Computed values

Ba2Ti6O11N2 (C2/m) | r2SCAN | average Bader volume per Ba atom: 23.8 Å^3 | average Bader volume per Ti atom: 7.1 Å^3 | average Bader volume per O atom: 13.7 Å^3 | average Bader volume per N atom: 13.6 Å^3
K3La2CeSe6 (C2/m) | r2SCAN+rVV10 | average Bader volume per K atom: 21.8 Å^3 | average Bader volume per La atom: 22.3 Å^3 | average Bader volume per Ce atom: 21.6 Å^3 | average Bader volume per Se atom: 41.2 Å^3
Cs4AgAuSb2 (C2/m) | r2SCAN+rVV10 | average Bader volume per Cs atom: 40.4 Å^3 | average Bader volume per Ag atom: 32.5 Å^3 | average Bader volume per Au atom: 36.6 Å^3 | average Bader volume per Sb atom: 46.9 Å^3
La2SF4 (R-3m) | r2SCAN | average Bader volume per La atom: 18.0 Å^3 | average Bader volume per S atom: 29.1 Å^3 | average Bader volume per F atom: 12.1 Å^3
Ni2AuZn4 (I4/mmm) | r2SCAN | average Bader volume per Ni atom: 13.7 Å^3 | average Bader volume per Au atom: 19.9 Å^3 | average Bader volume per Zn atom: 13.2 Å^3
C9H14N4O3 (Pc) | r2SCAN+rVV10 | average Bader volume per C atom: 7.6 Å^3 | average Bader volume per H atom: 6.0 Å^3 | average Bader volume per O atom: 15.5 Å^3 | average Bader volume per N atom: 11.9 Å^3
Bi4As3Se (Pm) | r2SCAN+rVV10 | average Bader volume per Bi atom: 27.4 Å^3 | average Bader volume per As atom: 27.5 Å^3 | average Bader volume per Se atom: 29.3 Å^3
Mg2GeO4 (Imma) | r2SCAN | average Bader volume per Mg atom: 4.8 Å^3 | average Bader volume per Ge atom: 6.3 Å^3 | average Bader volume per O atom: 14.1 Å^3